Q: What does r2SCAN give for HoNi6Pt24Pb [P4/mmm]?
A: The density is 18.66 g/cm³, the energy above competing phases is 48 meV/atom and the states at Fermi level is 0.98 per eV per atom.

Task: estimate the r2SCAN+rVV10 result for MoSeCl [P-1].
Answer: volume 21.0 Å³ per atom

Task: estimate the r2SCAN result for a (001) slab of Ni7Ta3Te2 [P-4m2, No. 115] (no spin).
Answer: work function 4.24 eV

Q: What does r2SCAN give for N7Sc2Ti6 [Fm-3m, No. 225]?
A: The formation energy is -1.91 eV per atom.

Q: What does r2SCAN give for NO2TaTi2 [Pmm2, No. 25]?
A: The net magnetic moment is 0.00 μB per atom.

Task: estimate the r2SCAN result for Hf7AsO16 [P1].
Answer: formation energy -3.45 eV per atom

Q: What does r2SCAN+rVV10 give for InLiMg2O4 [Cmmm, No. 65]?
A: The density is 4.87 g/cm³, the energy above competing phases is 41 meV/atom and the cohesive energy is 4.88 eV/atom.

Task: estimate the r2SCAN result for O7Rb2Ti2Zr [P2_1/m, No. 11].
Answer: bulk modulus 79 GPa

Task: estimate the r2SCAN result for HfN [P6_3/mmc, No. 194].
Answer: density 13.75 g/cm³, cohesive energy 7.49 eV/atom and states at Fermi level 0.10 per eV per atom
In the lab, HfN (Fm-3m) shows a density of 14 g/cm³ and a cohesive energy of 371 kcal/mol, or 8.04 eV per atom.

Q: What does AMSET in r2SCAN with spin-orbit coupling give for Sc2Se4Zn spinel (temperature: 300, carriers: electrons, doping: 19)?
A: The mobility of electrons at 300 K by AMSET is 151 cm²/(V s), the Seebeck coefficient with 10¹⁹ electrons per cm³ at 300 K by AMSET is -133 μV/K and the peak power factor with electrons at 300 K by AMSET is 6.0 μW/(cm K²).

Q: What does HSE06 give for In2AlP3 [Cmc21]?
A: The net magnetic moment is 0.00 μB per atom.

Task: estimate the r2SCAN result for Be4SSe3 [Pmn2_1, No. 31].
Answer: net magnetic moment 0.00 μB per atom